DFT results

formula; space group; functional; remark; E_form [eV per atom]
SnPbSi; P3m1; LDA; -; 0.22
intermetallic BaCuSn; No. 187; PBEsol; -; -0.38
intermetallic NbPt₂Cu; No. 47; PET-OMat-S (machine-learned potential); -; -0.48
intermetallic MgTi; No. 67; mBEEF; doubtful: it includes the strain energy of another functional's geometry; 0.03